DFT results

r2SCAN meta-GGA run on Ta2Sc2C3 (C2/m, no. 12) finished: elastic constant (C44) = 150 GPa, elastic constant (C55) = 137 GPa, elastic constant (C66) = 128 GPa, elastic constant (C15) = 64.8 GPa, elastic constant (C25) = 1.3 GPa, elastic constant (C35) = 52.1 GPa
r2SCAN meta-GGA run on SrBaSi (P4/nmm, no. 129) finished: mean Bader charge (Ba) = 1.15 e, mean Bader charge (Sr) = 1.22 e, mean Bader charge (Si) = -2.37 e
r2SCAN meta-GGA run on Al4CaS7 (Pmn21, no. 31) finished: electron mass (along a) = 0.40 m_e, electron mass (along c) = 1.1 m_e, electron mass (along b) = 2.1 m_e
r2SCAN+U run on FeLi8O6 (P-1, no. 2) finished: field gradient Vzz (Fe) = 1.50 ×10²¹ V/m², field gradient's asymmetry (Fe) = 0.24
r2SCAN shifted to the HSE06 gap+SOC run on NpRb2Cs3O6 (C2/m, no. 12) finished: refractive index at long wavelengths = 1.83, electronic permittivity = 3.36, refractive index at 589 nm = 1.88, birefringence at long wavelengths = 0.030, birefringence at 589 nm = 0.035, Abbe number = 23
r2SCAN+rVV10 run on MgCaSrSbAs (Cmc21, no. 36) finished: mean electron effective mass = 0.36 m_e
HSE06 hybrid DFT run on C8H14Cl2N2O2Pd (P-1, no. 2) finished: theoretical band gap = 4.10 eV
r2SCAN meta-GGA run on yttrium monoxide (R-3m, no. 166) finished: unscreened plasma energy of free electrons = 2.09 eV, least unscreened plasma energy over polarisations = 0.74 eV, lowest plasmon = 3.61 eV, width of clear window above plasmon = 1.26 eV, sunlight absorbed by an opaque piece = 59 %, daylight through a 10 nm film = 48 %
r2SCAN meta-GGA run on Ru2W3V4 (P-3m1, no. 164) finished: shear modulus = 128 GPa, Young's modulus = 331 GPa, Poisson ratio = 0.30, density = 12.5 g/cm³, hydrostatic bulk modulus = 272 GPa, universal anisotropy index = 0.12
r2SCAN meta-GGA run on SnMnCuSe4 (Imma, no. 74) finished: mean Bader basin volume (Cu) = 15.6 Å³, mean Bader basin volume (Mn) = 11.5 Å³, mean Bader basin volume (Sn) = 16.9 Å³, mean Bader basin volume (Se) = 28.3 Å³
r2SCAN meta-GGA run on In3RhBa3 (C2/m, no. 12) finished: resistivity times mean free path along worst axis = 81.6 ×10⁻¹⁶ Ω m²
r2SCAN+U run on Rb2CdNiF6 (Fm-3m) finished: Neel temperature = 2.9 K, mean field temperature = 7.2 K, Curie Weiss temperature = -20 K, magnon bandwidth = 3.6 meV, fastest magnon speed = 2.3 km/s, slowest magnon speed = 0.52 km/s
r2SCAN meta-GGA run on YPtAl4 (Cmcm) finished: electrons per atom (filled shells, Y 4d) = 2.3, band centre from the Fermi level (filled shells, Y 4d) = -2.55 eV, electrons per atom (filled shells, Pt 5d) = 9.0, band centre from the Fermi level (filled shells, Pt 5d) = -4.82 eV, electrons per atom (filled shells, Al 3p) = 2.1, band centre from the Fermi level (filled shells, Al 3p) = -3.66 eV
r2SCAN shifted to the HSE06 gap+SOC run on LiH2SeI (Pmma, no. 51) finished: refractive index at long wavelengths = 1.95, electronic permittivity = 3.78, refractive index at 589 nm = 2.01, birefringence at long wavelengths = 0.242, birefringence at 589 nm = 0.283, Abbe number = 22
r2SCAN+rVV10 run on C20H24CoN14O4 (P-1) finished: electrons per atom (filled shells, Co 3d) = 7.2, band centre from the valence band top (filled shells, Co 3d) = -1.73 eV, electrons per atom (filled shells, C 2p) = 2.7, band centre from the valence band top (filled shells, C 2p) = -5.82 eV, electrons per atom (filled shells, O 2p) = 5.0, band centre from the valence band top (filled shells, O 2p) = -5.22 eV
r2SCAN meta-GGA run on Al4AgPt3Ca2 (P-4m2, no. 115) finished: states at the Fermi level per eV per atom of its element (Ca 3d) = 0.51, states at the Fermi level per eV per atom of its element (Pt 5d) = 0.28, states at the Fermi level per eV per atom of its element (Ag 4d) = 0.075, states at the Fermi level per eV per atom of its element (Al 3p) = 0.60